Calculated properties

| Formula | Space group | System | Theory | Remark | Result |
|---|---|---|---|---|---|
| CuTaS$_{3}$ | P-1, triclinic | - | r²SCAN | - | K$_{0}$ 80 GPa |
| LuZrGa$_{4}$ | I-4m2, tetragonal | - | r²SCAN | - | ρ 8.21 g/cm3; energy above the lowest-energy combination of other phases 67 meV atom⁻¹; energy of cohesion 4.13 eV atom⁻¹; DOS at the Fermi level 0.35 per eV per atom |
| Cu$_{16}$Zn$_{7}$InSn$_{8}$PTe$_{7}$Se$_{24}$ | Cm, monoclinic | - | HSEsol | - | ρ 5.81 g/cm3; energy above the lowest-energy combination of other phases 23 meV atom⁻¹ |
| LaErO3 | Pnma | - | HSE06 | 4f levels left out | theoretical band gap 6.40 eV |
| Sc$_{3}$Co$_{4}$Al | I4/mmm, tetragonal | - | r²SCAN | - | enthalpy of formation -0.33 eV atom⁻¹ |
| Sr$_{2}$LaSbS$_{2}$ | P-3m1, trigonal | - | r²SCAN+rVV10 | - | ρ 4.64 g/cm3; energy above the lowest-energy combination of other phases 233 meV atom⁻¹; energy of cohesion 4.78 eV atom⁻¹; DOS at the Fermi level 0.59 per eV per atom |
| AgCdBeAlS4 | I-4 | Pd on Ag's site | the study of a defect (r²SCAN+rVV10, along one configuration coordinate) | - | Huang-Rhys factor of the defect 21.6; width of the acceptor-related luminescence band at room temperature 0.42 eV |
| Sc$_{3}$Hf$_{3}$Hg$_{2}$PbB$_{8}$N | P3m1, trigonal | (0001) face | r²SCAN | - | surface formation energy 0.34 J/m2 |
| Mg2As2O7 | P21/c | - | an optimally tuned hybrid (PBE-based) | - | tuned short-range Fock exchange fraction α 32.1 %; second central moment of the Wannier function used in the tuning procedure 0.85 Å² |
| Mg$_{4}$TiN$_{4}$ | Cmcm, orthorhombic | - | HSE06 | - | theoretical E$_{g}$ (direct) 3.12 eV |
| Mg$_{2}$HfS$_{4}$ | Cmmm, orthorhombic | - | HSE06 | - | theoretical band gap 2.42 eV |
| TlCu$_{12}$Al$_{11}$Te$_{12}$S$_{12}$ | P1, triclinic | - | B3LYP | - | enthalpy of formation -0.70 eV atom⁻¹ |